First-principles data

## CrB-type NbB, uniaxial [010] strain of +0.5%
SevenNet-0 (machine-learned potential) results
remark: without LO-TO splitting
top zone-centre optical mode: 578 cm-1